We ran PBE+D3(BJ) on the point defect Va<sub>Hf</sub> (q = 0) (next to 6 Se) in trigonal HfSeTe (space group P3m1, #156) (36-atom cell) and found that its mean radial displacement of the defect's first coordination shell (positive outward) is -0.007 Å and its max. displacement of host atoms is 0.135 Å.
We ran BLYP on a free-standing 2D crystal of MoTe<sub>4</sub>W and found that its ionization potential (IP) is 4.59 eV.
When tetragonal AsBrCaSr (space group P4/mmm, #123) is calculated with PBEsol, the lattice constant a is 4.330 Å, the lattice constant c is 6.068 Å, the mass per unit volume is 4.124 g cm⁻³, the mean nearest-neighbour (NN) spacing is 3.034 Å and the average distance from As to its 6 nearest neighbors is 3.052 Å.
We ran PET-OMat-S (machine-learned potential) on orthorhombic CrHTi (space group Amm2, #38) and found that its bulk elastic modulus is 169 GPa.
We ran PBE on the (100) surface of HfTiO4 (space group Pmma) (7.8 Å film) and found that its γ<sub>surf</sub> is 0.72 J m⁻².
We ran HSE06 on the point defect W<sub>Se</sub> (q = 0) in a sheet of tungsten diselenide (WSe<sub>2</sub>) (36-atom cell) and found that its calculated highest occupied to lowest unoccupied eigenvalue gap is 0.692 eV and its highest spin moment of any atom is 1.546 Bohr magnetons.
When Al8AsP3Sb4 (space group I-4m2) is calculated with PBEsol, the CBM effective mass is 0.18 m_0.
We ran r2SCAN on the (100) facet of tetragonal FeNi<sub>2</sub> (space group I4/mmm, #139) (3.8 Å film) and found that its work function is 3.99 eV.